Computed values

MoReS4, sheet, +1% uniaxial strain in its plane, at right angles to a shortest lattice vector; MS2; work function φ: 4.65 eV